Computed values

Within HSE06, tetragonal La4Pd2Zn2BC (I4/mmm, #139) (+1.2% uniaxial deformation along [100]) is found to have an average volume per atom of 23 Å³ per atom.